Simulation summary

## Na₂PdH₄ (I4/mmm, No. 139)
r2SCAN results
mean onsite force constant of the sodium atoms: 34 N/m
mean onsite force constant of the palladium atoms: 315 N/m
mean onsite force constant of the hydrogen atoms: 82 N/m

## silicon monotelluride (SiTe) (Cm, No. 8), electrons as charge carriers
HSE06+SOC results
thermoelectric power at room temperature and a carrier density of 1e+18 cm⁻³: -485 uV/K
thermoelectric power at room temperature and a carrier density of 1e+19 cm⁻³: -295 uV/K
thermoelectric power at room temperature and a carrier density of 1e+20 cm⁻³: -142 uV/K
thermoelectric power at room temperature and a carrier density of 1e+21 cm⁻³: -42 uV/K